First-principles data

Crystal  Functional  Remark  Result
P-6m2 TaN(10-10) on I41/a BaMoO4(001)  r2SCAN+rVV10  this method failed a lab check: work of separation  work of separation 0.35 J/m2
Pnma TiSi(001) on F-43m InSb(110)  r2SCAN+rVV10  this method failed a lab check: work of separation  work of separation 1.45 J/m2
Ni₃Sn₄(20-1) grown on WTe₂(001)  r2SCAN+rVV10  -  work of separation 0.65 J/m2; minimum atom–atom distance between film and substrate 2.56 Å; contact potential -0.22 eV
CsAgO(110) grown on ZnGeN₂(010)  r2SCAN+rVV10  -  work of separation 0.73 J/m2; minimum atom–atom distance between film and substrate 1.76 Å; interface dipole Δ -2.86 eV
CoPt(001) grown on ZnO(11-20)  r2SCAN+rVV10  this method failed a lab check: work of separation  work of separation 1.99 J/m2
BiInO₃(010) grown on ZnTe(110)  r2SCAN+rVV10  -  work of separation 1.00 J/m2; minimum atom–atom distance between film and substrate 1.94 Å; interface dipole Δ -0.29 eV
Ni₂Si(001) grown on Cu₂ZnSiTe₄(001)  r2SCAN+rVV10  this method failed a lab check: work of separation  work of separation 1.40 J/m2
PbTi₃O₇(101) grown on YCuS₂(001)  r2SCAN+rVV10  -  work of separation 0.80 J/m2; minimum atom–atom distance between film and substrate 2.05 Å; interface dipole Δ -1.08 eV
film of Ta(110) on CaO(110)  r2SCAN+rVV10  this method failed a lab check: a work of adhesion's change between two substrates  work of separation 2.38 J/m2; W_ad (capped at 2γ_metal) 2.38 J/m2; angle of contact 100 °
CaO(100) grown on Na₃As(0001)  r2SCAN+rVV10  -  work of separation 0.50 J/m2; minimum atom–atom distance between film and substrate 2.23 Å; interface dipole Δ 0.04 eV
P4/mbm RbAlF4(001) on F-43m BeS(110)  r2SCAN+rVV10  -  work of separation 0.15 J/m2; minimum atom–atom distance between film and substrate 3.42 Å; interface dipole Δ -0.51 eV
Pm-3m BaZrO3(110) on Pnma LaInO3(001)  r2SCAN+rVV10  -  work of separation 2.89 J/m2; minimum atom–atom distance between film and substrate 2.11 Å; interface dipole Δ 0.10 eV
CaGeN₂(110) grown on BiF₃(101)  r2SCAN+rVV10  -  work of separation 1.56 J/m2; minimum atom–atom distance between film and substrate 1.95 Å; interface dipole Δ -1.10 eV
RbLaSe₂(10-11) grown on BaMg₂Sb₂(0001)  r2SCAN+rVV10  -  work of separation 0.51 J/m2; minimum atom–atom distance between film and substrate 2.58 Å; interface dipole Δ -0.94 eV
CaMoO₄(001) grown on monoclinic HfZrO₄(001) [ferroelectric hafnia (100)]  r2SCAN+rVV10  -  work of separation 2.19 J/m2; minimum atom–atom distance between film and substrate 2.21 Å; interface dipole Δ -0.81 eV
AlGaAs₂(100) [zincblende (110)] grown on AlInP₂(112) [zincblende (110)], fit 3  r2SCAN+rVV10  -  work of separation 2.03 J/m2; d_min across the interface 2.36 Å; interface dipole Δ 0.02 eV
AlP(110) grown on HfPdSn(110)  r2SCAN+rVV10  -  work of separation 1.87 J/m2; minimum atom–atom distance between film and substrate 2.46 Å; interface dipole Δ 0.30 eV
GeS(001) grown on cubic HfO₂(110)  r2SCAN+rVV10  -  work of separation 1.19 J/m2; minimum atom–atom distance between film and substrate 1.87 Å; interface dipole Δ 0.73 eV
P63/mcm Hf5Ge3(10-10) on I41/amd HfSiO4(101)  r2SCAN+rVV10  this method failed a lab check: work of separation  work of separation 2.17 J/m2
SiGe(110) grown on Si(110)  r2SCAN+rVV10  -  work of separation 3.48 J/m2; d_min across the interface 2.35 Å; interface dipole Δ 0.07 eV
double-layer Sb₂S₂O  r2SCAN+rVV10  -  work of separation 0.359 J/m2; shear stiffness 20.4 GPa/nm; interlayer gap between outermost atomic planes 2.031 Å
RuSb₂(010) grown on BaMg₂As₂(10-11)  r2SCAN+rVV10  -  work of separation 0.57 J/m2; minimum atom–atom distance between film and substrate 2.76 Å; interface dipole Δ 1.66 eV
film of Co(0001) on ZnWO₄(010)  r2SCAN+rVV10  this method failed a lab check: a work of adhesion's change between two substrates  work of separation 1.07 J/m2; W_ad (capped at 2γ_metal) 1.07 J/m2; angle of contact 126 °
InTe(100) grown on SrPd₂(100)  r2SCAN+rVV10  -  work of separation 1.61 J/m2; minimum atom–atom distance between film and substrate 2.59 Å; contact potential 1.95 eV